First-principles data

Calculations on thermal ALD of Ru on Ru(10-15) from Ru(EtCp)2, then N2H4 (doses: 10 Pa for 2 s then 100 Pa for 10 s, with 5 s purges) with a mean-field microkinetic model on RPBE//rev-vdW-DF2 (worse than guessing on published processes) (remark: this model missed its lab check; every site acts as a step edge in the model; the precursor already loosens a ligand as it lands; the model has no sink for the precursor's carbon, so any that stays limits growth; no growth of Ru, with solid C favoured; that may be false, as this functional puts deposition too far uphill) yield a net Ru GPC at 200 °C of 0.00 atoms/nm².